Calculated properties

[r2SCAN] CsCaRh4Ge4 (P4/mmm): calculated density = 6.76 g/cm³, formation energy ΔE_cp relative to the most competing phases = -8 meV atom⁻¹, atomisation energy per atom = 4.69 eV/atom, Fermi-level density of states = 0.34 per eV per atom